* Ge5Si5C4 (space group R3m), under 4 GPa pressure: r²SCAN length of lattice vector a 3.375 angstrom, c-axis length 62.45 angstrom, crystal density 4.460 g/cc, mean nearest-neighbour distance 2.021 angstrom, shortest Ge–neighbor distance in the first coordination shell 1.963 angstrom, longest Ge–neighbour distance in the first coordination sphere 2.350 angstrom
* Rb2ReF6 (space group P-3m1), same cell size and shape as K2ReF6: OFR2 magnetic moment 0.33 μ_B/atom
* TaCo4Al3 (space group I4/mmm): EAM (force field) lowest ω_opt(Γ) (< 0 if imaginary) 61.96 1/cm
* FeZnZr2O6 (space group R3): r²SCAN electron effective mass 3.31 mₑ
* NbV5 (space group Cmmm): r²SCAN length of lattice vector a 4.294 angstrom, b 12.99 angstrom, c-axis length 3.035 angstrom, crystal density 6.821 g/cc, mean nearest-neighbour distance 2.547 angstrom, shortest Nb–neighbor distance in the first coordination shell 2.629 angstrom
* Ba2LiAg3Al4 (space group P-4m2): PET-OMat-S (machine-learned potential) lowest ω_opt(Γ) (< 0 if imaginary) 39.60 1/cm
* Cs2TlCl5 (space group I4mm), uniaxial [110] strain of -1.5%: HLE16 calculated band gap 2.82 eV
* Ta5Nb5Mn2 (space group Pmm2), ordered, space group Pmm2, 52% unlike pairs: MACE-MPA-0 (machine-learned potential) B_0 192 GPa
* V2CoNiSi2 (space group P-4m2), biaxial ε_∥ = +0.5%, (001) plane: mBEEF (remark: doubtful) magnetic moment 0.17 μ_B/atom
* TiPtO4 (space group P2/m): GGA-PBEsol Debye temperature derived from elastic moduli 440.5 K
* LiCd2GaSe4 (space group I-4): GGA-PBEsol single-crystal elastic constant C13 36.88 GPa, single-crystal elastic constant C33 57.51 GPa, single-crystal elastic constant C44 21.03 GPa, Poisson's ratio ν_H in the Hill approximation 0.336, longitudinal acoustic velocity (polycrystalline average) 3.627 km s⁻¹, shear sound speed (polycrystalline) 1.802 km s⁻¹
* C14H16Ag2N6O8 (space group P-1): GW (G₀W₀@r2SCAN) calculated band gap 5.18 eV
* WPt4 (space group I4/m): GGA-PBEsol ΔH_f -0.29 eV per atom
* Nb2WTa5 (space group Imm2): GGA-PBEsol N(E) within ~0.2 eV of E_F 1.186 states/eV per atom
* W3TaS6Te2 (space group Imm2): r2SCAN+D3(BJ) calculated band gap 0.00 eV
* Ni2GeSi (space group P21/m), biaxial ε_∥ = -2%, (001) plane: GGA-PBEsol N(E) within ~0.2 eV of E_F 0.301 states/eV per atom, energy difference ΔE with respect to the unstrained lattice 9.465 meV atom⁻¹, average in-plane normal stress (+ tensile, − compressive) -5.991 GPa
* KNaPuCl6 (space group Cm), biaxial ε_∥ = +3%, (001) plane: GGA-PBEsol magnetic moment 0.44 μ_B/atom
* chalcopyrite MgSiAs2 (space group I-42d), -4.5% biaxial strain in the (100) plane: WC lowest photon energy hν with α ≥ 10 μm⁻¹ 2.122 eV, optical reflectance for 589 nm light 39.25 %, refractive index at a wavelength of 589 nm 4.309, extinction coefficient at 589 nm 0.435, refractive index at a wavelength of 193 nm 1.351, extinction coefficient at 193 nm 2.511
* Mg3RuPd2InGa2 (space group Amm2): GGA-PBEsol (remark: without LO-TO splitting) highest Γ-point phonon frequency 281 1/cm
* RhZn2Ga (space group P21/m), biaxial ε_∥ = +0.5%, (001) plane: GGA-PBEsol N(E) within ~0.2 eV of E_F 0.386 states/eV per atom, energy difference ΔE with respect to the unstrained lattice 0.411 meV atom⁻¹, average in-plane normal stress (+ tensile, − compressive) 1.229 GPa
* FePd3Ni12 (space group P4/mmm): EAM (force field) (remark: without LO-TO splitting) highest Γ-point phonon frequency 294 1/cm
* MgCd2ZnS4 (space group P-42m): AM05 single-crystal elastic constant C33 76.80 GPa, single-crystal elastic constant C44 28.56 GPa, Poisson's ratio ν_H in the Hill approximation 0.357, longitudinal acoustic velocity (polycrystalline average) 4.726 km s⁻¹, shear sound speed (polycrystalline) 2.227 km s⁻¹, Debye temperature derived from elastic moduli 262.8 K
* InGaAl8As4P6 (space group Pm): PET-MAD-S 1.6 (machine-learned potential) Hill shear modulus 42.04 GPa, Hill-averaged Young's modulus 105.7 GPa, Poisson's ratio ν_H in the Hill approximation 0.257, estimated Vickers hardness (empirical correlation) 6.348 GPa, longitudinal acoustic velocity (polycrystalline average) 6.188 km s⁻¹, shear sound speed (polycrystalline) 3.540 km s⁻¹
* TmCuGe (space group P63mc): SevenNet-l3i5 (machine-learned potential) (remark: without LO-TO splitting) highest Γ-point phonon frequency 196 1/cm